| Crystal | System | Theory | Remark | Quadrupole coupling C_Q of ¹⁷O [MHz] |
|---|---|---|---|---|
| InGaZnO$_{4}$ in the amorphous phase | O atom (bonded to 1 In, 1 Ga and 1 Zn; 2.42 Å from the defect) at interstitial H (charge +1; as a hydroxyl; nearest metals Ga at 2.6 Å, In at 2.6 Å, Zn at 2.6 Å, Zn at 2.9 Å and Ga at 3.2 Å) | LAK on r2SCAN geometries | such values missed their lab check; a learned potential made the glass; includes a lasting rearrangement of the glass | 4.94 |